DFT results

Ni4RhNb (F-43m) by MS1 (remark: doubtful: it includes the strain energy of another functional's geometry) → ΔHf -0.26 eV per atom
LaScOTe2 (P4/nmm) by DFT-PBEsol → ΔHf -2.08 eV per atom